| Compound | Case | Functional | Remark | Initial-state ΔBE(Ga 1s) vs. the Ga mean in the defect-free film [eV] | Initial-state gallium 1s core-electron binding energy minus that of the same atom without the defect [eV] |
|---|---|---|---|---|---|
| amorphous InGaZnO4 generated with a cooling rate of 270 K/ps | Ga atom (bonded to 5 O; 3.73 Å from the defect) at an O vacancy (charge 0; the missing O was bonded to 1 Ga and 2 Zn; nearest metals Ga at 1.5 Å, Zn at 1.7 Å, Zn at 1.9 Å, Ga at 2.7 Å and Ga at 2.7 Å) | DFT-r2SCAN | not checked against measurements; a learned potential made the glass; includes a lasting rearrangement of the glass; with the core hole its sign may differ | 0.00 | 0.09 |